the ordered Hf0.5Zr0.5Si2 (100) surface (Pmma) (thickness t = 7.3 Å) was studied in vdW-DF-C09, where its density of states within about 0.2 eV of the Fermi level equals 0.414 states/eV per atom. Within vdW-DF-C09, W_Ta in Ti3TaSi4 (Pmmm) (substitution level 1/4) (remark: doubtful: it includes the strain energy of another functional's geometry) is found to have a substitution energy of 0.68 eV. A sheet of SnSb2Te4 was studied in r²SCAN, where its electron affinity equals 4.05 eV. The (110) surface of Mo6C5 (C2/m) (4.4 Å film) was studied in PBEsol, where its work function equals 4.01 eV. Within LDA, a neutral Ni vacancy in B20 NiSi (P213) (32-atom cell) is found to have a density of states within about 0.4 eV of the Fermi level of 0.381 states/eV per atom. A (010) film of TiSi (about 8 Å thick, with Zr for the outermost Ti) was studied in PBE, where its calculated band gap equals 0.00 eV. the Cu2LiF5 (001) surface (Cmcm) (thickness t = 14.6 Å) was studied in PBEsol, where its mean distance to the nearest neighbour equals 1.899 Å, its distance between the film's outermost nuclei equals 12.84 Å and its shortest distance between two atoms equals 1.797 Å. hexagonal LuSi2 was studied in PBE, where its density of states within about 0.4 eV of the Fermi level equals 0.474 states/eV per atom. Hg_Al in AlGa3As3Sb (Amm2) (substitution level 1/4) was studied in PBEsol, where its substitution energy equals 1.21 eV. BiSbTe3 (C2/m) was studied in r2SCAN+D4, where its calculated band gap equals 0.27 eV. Within PBEsol, a neutral O vacancy in RuO2 (P42/mnm) (24-atom cell) is found to have a density of states within about 0.4 eV of the Fermi level of 0.698 states/eV per atom. Neutral Ga_i in Ga3PSb2 (P3m1) (supercell of 24 atoms) was studied in LDA, where its density of states within about 0.4 eV of the Fermi level equals 0.128 states/eV per atom. Within PET-OMat-S (machine-learned potential), the MnSb (11-20) surface (P63/mmc) (thickness t = 4.0 Å) is found to have a surface energy of 0.74 J/m2. A two-dimensional crystal of portlandite CaH2O2 (3L) was studied in revPBE+D3(BJ), where its electron affinity equals 0.99 eV. Neutral Sb_i in SbFeSe3 (R3) (vs. pure elements, 30 atoms/cell) was studied in PBEsol, where its formation energy equals 1.18 eV. Within r²SCAN, neutral V_N (site 3 of 5) in ordered Ga0.6Al0.4N (Cm) (vs. pure elements, 30 atoms/cell) (remark: doubtful: it includes the strain energy of another functional's geometry) is found to have a formation energy of 4.81 eV. Within PBE, ordered Ga0.75Al0.25N (Cm) (remark: doubtful: it includes the strain energy of another functional's geometry) is found to have a formation energy of -0.70 eV/atom. the Ag3Na2Cl5 (010) surface (C2/m) (thickness t = 3.9 Å) was studied in HSEsol, where its calculated smallest direct gap equals 4.146 eV. Within r2SCAN+rVV10, P_Se (next to 1 Pt and 2 Ti) in PtTiSe2Te2 (Pm) (substitution level 1/8) (remark: doubtful: it includes the strain energy of another functional's geometry) is found to have a substitution energy of 1.21 eV. Zn2Cd4Te5S (P1) was studied in r²SCAN, where its highest zone-centre vibration of the computed cell equals 269.9 cm⁻¹ and its energy of mixing from Cd2ZnTe3 and Cd2ZnS3 in the C2 structure equals 18.77 meV/atom. the CoRu3 (001) surface (C2/m) (thickness t = 9.1 Å) was studied in r²SCAN, where its density of states within about 0.2 eV of the Fermi level equals 1.069 states/eV per atom, its spin polarisation near the Fermi level equals 15.12 % and its largest spin moment on one atom equals 1.694 μB. Within WC, the (100) surface of TaNbN2 (Imm2) (5.9 Å film) (remark: doubtful: it includes the strain energy of another functional's geometry) is found to have a surface energy of 3.42 J/m2. Within PET-OMat-S (machine-learned potential), the KRbBrI (110) surface (P4/mmm) (thickness t = 10.6 Å) is found to have a surface energy of 0.08 J/m2. Within PBEsol, neutral V_Si in stishovite (SiO2) (supercell of 24 atoms) is found to have a mean outward shift of the defect site's first shell of neighbours of 0.110 Å and a largest shift of a host atom of 0.139 Å.